Formula, Symmetry, System, Theory, Remark, Formation energy [eV]
Ti2ZrBa3O9, P-3m1, "neutral Ti vacancy (V_Ti), 30-atom cell, from the pure elements", DFT-PBEsol, -, 15.54
GaS (gallium(II) sulfide), Pnnm, "neutral Ga vacancy (V_Ga), 64-atom cell, S-rich", r2SCAN+rVV10, doubtful: it relaxed to a cell whose proportions differ from the given one's by over 8%, 2.15
HgCd3Se4, Pmc21, "neutral interstitial Hg (Hg_i), 32-atom cell, from the pure elements", DFT (LDA), doubtful: it includes the strain energy of another functional's geometry, 0.93
In5GaAs2Sb4, Pm, "neutral Sb interstitial, 24-atom cell, from the pure elements", hybrid DFT (HSE06), doubtful: it includes the strain energy of another functional's geometry, 1.27
Al2Ga3InP6, C222, "neutral Al antisite on the Ga site (Al_Ga) (site 1 of 2), 24-atom cell, from the pure elements", DFT-PBEsol, -, -0.36
ScInN2, C2/c, "neutral N interstitial, 32-atom cell, from the pure elements", r2SCAN+D3(BJ)-ATM, -, 3.72
CrNaSe2, P-3m1, "neutral Se vacancy (V_Se), 36-atom cell, from the pure elements", r2SCAN+rVV10, -, 3.23
Zn6S5Se, P31m, "neutral Zn vacancy (V_Zn) (site 2 of 3), 36-atom cell, from the pure elements", MACE-MPA-0 (machine-learned potential), -, 3.16
RhCdF6, R-3, "neutral F vacancy (V_F), 32-atom cell, from the pure elements", DFT-PBEsol, -, 3.10
YGe2TaO8, I-4m2, "neutral Ge vacancy (V_Ge) (site 2 of 2), 36-atom cell, from the pure elements", SevenNet-0 (machine-learned potential), doubtful, 9.80
LiCs2PO4, Cmc21, "neutral interstitial H atom (H_i), 32-atom cell, from the pure elements", DFT (r2SCAN), doubtful: the cell's symmetry or starting geometry may have kept it from a lower structure, 3.48
SnPd12Sc3, P4/mmm, "neutral Pd vacancy (V_Pd) (site 2 of 5), 32-atom cell, from the pure elements", optB88-vdW, doubtful: it includes the strain energy of another functional's geometry, 0.98
Al3Ga4P2As5, Cm, "neutral As antisite on the Ga site (As_Ga) (site 4 of 4), 42-atom cell, from the pure elements", DFT (LDA), doubtful: it includes the strain energy of another functional's geometry, 1.98
Ga3P2As, C2/m, "neutral P interstitial, 36-atom cell, from the pure elements", TPSS, doubtful: it includes the strain energy of another functional's geometry, 2.75
Ga3BN2As2, Cm, "neutral N antisite on the B site (N_B), 32-atom cell, from the pure elements", vdW-DF-cx, doubtful: it includes the strain energy of another functional's geometry, 3.29
Zr4As3, I-43d, "neutral Zr vacancy (V_Zr), 28-atom cell, Zr-rich", LAK, doubtful: it includes the strain energy of another functional's geometry, 1.10
GaPtV6, Pm-3, "neutral Pt vacancy (Vac_Pt), 32-atom cell, from the pure elements", DFT (LDA), doubtful: it includes the strain energy of another functional's geometry, 5.57
In2La4O, I4/mmm, "neutral O vacancy (V_O), 35-atom cell, from the pure elements", hybrid DFT (HSE06), doubtful: it includes the strain energy of another functional's geometry, 6.05
SnGe13, P1, "neutral Ge vacancy (site 2 of 13), 28-atom cell, Sn-rich", r2SCAN+rVV10, -, 2.75
Bi2Sb4SeTe8, -, "neutral Te antisite on the Bi site (Te_Bi) (next to 2 Se and 4 Te) in a sheet, 30-atom cell, from the pure elements", hybrid DFT (HSE06), doubtful: it includes the strain energy of another functional's geometry, 1.51
LaPd2O4, I41/a, "neutral La-on-Pd antisite, 28-atom cell, from the pure elements", hybrid DFT (HSE06), doubtful: it includes the strain energy of another functional's geometry, -6.21
GaZr2Sb3, P-4m2, "neutral Ga antisite on the Zr site (Ga_Zr), 24-atom cell, from the pure elements", DFT (LDA), doubtful: it includes the strain energy of another functional's geometry, 3.29
Zr5Si2As, Fmmm, "neutral interstitial N atom (N_i), 32-atom cell, from the pure elements", DFT-PBEsol, -, -2.45
Al4ZnGeN6, Cm, "neutral N vacancy (V_N) (site 3 of 4), 36-atom cell, from the pure elements", DFT-PBEsol, -, 3.91
Ga3In4As4Sb3, Cm, "neutral Sb vacancy (V_Sb) (site 2 of 3), 42-atom cell, from the pure elements", DFT (r2SCAN), doubtful, 1.54
MoWNb2Se8, P1, "neutral Se vacancy (V_Se) (site 7 of 8), 24-atom cell, from the pure elements", PET-OMAD-S (machine-learned potential), doubtful: it includes the strain energy of another functional's geometry, 3.21
NaHCN2, Pbcm, "neutral interstitial O atom (O_i), 40-atom cell, from the pure elements", DFT (r2SCAN), -, 0.24
CrPd14Te, P4/mmm, "neutral Pd vacancy (site 3 of 5), 32-atom cell, from the pure elements", DFT (r2SCAN), -, 1.49
Mg3S2Se, Cc, "neutral Mg vacancy (V_Mg) (site 2 of 3), 72-atom cell, from the pure elements", DFT-PBEsol, -, 6.01
Sn2GaAu7Sb2, I4/mmm, "neutral Ga antisite on the Sb site (Ga_Sb), 24-atom cell, from the pure elements", BEEF-vdW, doubtful: it includes the strain energy of another functional's geometry, -0.34
Ga2In2P3As, Pm, "neutral Ga antisite on the As site (Ga_As) (next to 3 Ga and 1 In), 32-atom cell, from the pure elements", DFT-PBEsol, doubtful, 1.72
ZrSeTe, -, "neutral Te vacancy (V_Te) in a sheet, 48-atom cell, from the pure elements", DFT (LDA), doubtful: it includes the strain energy of another functional's geometry, 2.00